First-principles data

The band of the Si-Si stretch of SiH3 bonded to Si (mixed with the motion of the slab's own bonds; one mode per cell) at the reacting site after the step SiH4(g) → SiH3* + H* (at an adatom and the nearest rest atom (bare Si and bare Si)) on clean Si(111)-2×2 with adatoms (cell area 1.5 nm²) was studied in r²SCAN+rVV10 (remark: the product may have lower forms), where its wave number (harmonic) equals 457 cm-1 and its harmonic vibrational frequency upon H-to-D isotopic substitution equals 446 cm-1.